DFT results

With ωB97X-D3(BJ), we obtain for gaseous W(NtBu)2 (name: bis(tert-butylimido)tungsten) a W Hirshfeld charge of 0.35 e and a Hirshfeld charge on each tert-butylimido ligand of -0.17 e. With ωB97X-D3(BJ), we obtain for gaseous WCl3⁺ (triplet, cation of: tungsten trichloride) (remark: a ground state's spin is unsure) a W Hirshfeld charge of 0.74 e, a lowest Cl Hirshfeld atomic charge of 0.05 e, a maximum Hirshfeld atomic charge q_max(Cl) of 0.11 e, a Hirshfeld ρ_s(W) of 1.80, a least positive Hirshfeld spin population of any chlorine atom of 0.02 and a maximum Hirshfeld spin population ρ_s(Cl) of 0.15.